Computed values

Calculations on one In atom on free-standing monolayer h-BN with a single B vacancy whose 3 rim atoms are replaced by O with rev-vdW-DF2 on r2SCAN+rVV10 geometries (remark: not checked against measurements) yield a barrier to pass through the sheet from where it lands of 4.88 eV. Calculations on one Pb atom on free-standing graphene with a single C vacancy whose 3 rim atoms are replaced by N with HSE06+rVV10 on r2SCAN+rVV10 geometries (remark: not checked against measurements) yield a barrier to pass through the sheet from where it lands of 6.27 eV. Calculations on Sb (single atom) / free-standing 1L h-BN with tetravacancy (1 N + 3 adjacent atoms missing) with HSE06+rVV10 on r2SCAN+rVV10 geometries (remark: not checked against measurements; the top is a crossing of two electronic states; assumes that the spin changes freely; leaving the opening costs more) yield a barrier to pass through the sheet from where it lands of 0.07 eV. With HSE06+rVV10 on r2SCAN+rVV10 geometries, we obtain for single Rh atom on suspended 1H-MoS2 monolayer with a 21.8° 5-7 tilt grain boundary having S-S bonds (remark: not checked against measurements; a trap on the path costs more to leave; assumes that the spin changes freely; leaving the opening costs more) a barrier to pass through the sheet from where it lands of 0.68 eV. Calculations on W single atom on defective free-standing 1H-MoTe2 monolayer with one missing Mo atom with rev-vdW-DF2 on r2SCAN+rVV10 geometries (remark: not checked against measurements; a trap on the path costs more to leave; leaving the opening costs more) yield a barrier to pass through the sheet from where it lands of 0.25 eV. Calculations on single Zr atom on freestanding 1H-WS2 monolayer with one S vacancy in the top S layer with HSE06+rVV10 on r2SCAN+rVV10 geometries (remark: not checked against measurements) yield a barrier to pass through the sheet from where it lands (from above) of 6.92 eV and a barrier to pass through the sheet from where it lands (from below) of 3.33 eV. Calculations on an isolated Pt atom on unsupported graphene with a tetravacancy centred on one C site, its three neighbours also missing with r2SCAN+rVV10 (remark: not checked against measurements; the atom falls into the opening, which then holds it; leaving the opening costs more) yield a barrier to pass through the sheet from where it lands of 0.00 eV. Calculations on single Ag adatom on a free-standing h-BN monolayer containing a divacancy with HSE06+rVV10 on r2SCAN+rVV10 geometries (remark: not checked against measurements; leaving the opening costs more) yield a barrier to pass through the sheet from where it lands of 0.09 eV. Calculations on isolated Sb atom on substrate-free 1T-HfSe2 single layer with a cross-layer Se vacancy pair on nearest-neighbour top and bottom sites with r2SCAN+rVV10 (remark: not checked against measurements; may not be converged; the empty opening is metastable; leaving the opening costs more) yield a barrier to pass through the sheet from where it lands of 1.80 eV. Calculations on single Cd adatom on a free-standing pristine 1H-TaS2 monolayer with RPBE on rev-vdW-DF2 geometries (remark: not checked against measurements) yield a barrier to pass through the sheet from where it lands of 4.45 eV. With RPBE on r2SCAN+rVV10 geometries, we obtain for one Pt adatom on free-standing monolayer 1H-MoS2 carrying a columnar O double substitution of S (remark: not checked against measurements) a barrier to pass through the sheet from where it lands of 4.31 eV. With rev-vdW-DF2 on r2SCAN+rVV10 geometries, we obtain for single W atom on freestanding pristine monolayer 1T-PtS2 (remark: not checked against measurements; assumes that the spin changes freely) a barrier to pass through the sheet from where it lands of 1.78 eV. Calculations on one Fe atom on free-standing monolayer 1H-WS2 with two S vacancies, one in each face and as close as they can be with rev-vdW-DF2 on r2SCAN+rVV10 geometries (remark: not checked against measurements) yield a barrier to pass through the sheet from where it lands of 2.76 eV. Calculations on single Ir atom on freestanding 1H-WSe2 monolayer with one Se vacancy in the top Se layer with RPBE on r2SCAN+rVV10 geometries (remark: not checked against measurements; from below, a trap on the path costs more to leave) yield a barrier to pass through the sheet from where it lands (from above) of 3.16 eV and a barrier to pass through the sheet from where it lands (from below) of 0.32 eV. With r2SCAN+rVV10, we obtain for single Ni atom on freestanding pristine monolayer 1T-PtSe2 (remark: not checked against measurements; may not be converged) a barrier to pass through the sheet from where it lands of 1.23 eV. With r2SCAN+rVV10, we obtain for a single Co atom on unsupported pristine single-layer graphene at 2% equibiaxial tensile strain (remark: not checked against measurements; assumes that the spin changes freely) a barrier to pass through the sheet from where it lands of 6.63 eV. Calculations on single W atom on free-standing monolayer 1H-MoS2 with a V_MoS3 vacancy complex (one Mo and three neighbouring S, cut from the upper face) with r2SCAN+rVV10 (remark: not checked against measurements; leaving the opening costs more) yield a barrier to pass through the sheet from where it lands (from above) of 0.12 eV and a barrier to pass through the sheet from where it lands (from below) of 0.48 eV. Calculations on Ni single atom on defective free-standing 1H-MoSe2 monolayer with one missing Mo atom with HSE06+rVV10 on r2SCAN+rVV10 geometries (remark: not checked against measurements; leaving the opening costs more) yield a barrier to pass through the sheet from where it lands of 0.16 eV. Calculations on an isolated Cr atom on suspended defect-free single-layer h-BN, strained 6% biaxially in tension with rev-vdW-DF2 on r2SCAN+rVV10 geometries (remark: not checked against measurements; assumes that the spin changes freely) yield a barrier to pass through the sheet from where it lands of 3.64 eV. Calculations on one Ru atom on free-standing pristine graphene, at 4% biaxial tension with r2SCAN+rVV10 (remark: not checked against measurements; assumes that the spin changes freely) yield a barrier to pass through the sheet from where it lands of 6.37 eV. With HSE06+rVV10 on r2SCAN+rVV10 geometries, we obtain for one Rh atom on free-standing monolayer 1H-MoSe2 with two Se vacancies, one in each face and as close as they can be (remark: not checked against measurements; the saddle is unconfirmed; leaving the opening costs more) a barrier to pass through the sheet from where it lands of 1.50 eV. Calculations on Au single atom on defective free-standing 1H-MoSe2 monolayer with one missing Mo atom with rev-vdW-DF2 on r2SCAN+rVV10 geometries (remark: not checked against measurements; leaving the opening costs more) yield a barrier to pass through the sheet from where it lands of 0.01 eV. Calculations on single K atom on unsupported 1H-phase MoS2 monolayer with one substitutional O at an upper-face S site with rev-vdW-DF2 on r2SCAN+rVV10 geometries (remark: not checked against measurements) yield a barrier to pass through the sheet from where it lands (from above) of 9.96 eV and a barrier to pass through the sheet from where it lands (from below) of 9.51 eV. With RPBE on r2SCAN+rVV10 geometries, we obtain for an isolated Rh atom on suspended defect-free single-layer h-BN, strained 4% biaxially in tension (remark: not checked against measurements) a barrier to pass through the sheet from where it lands of 5.10 eV.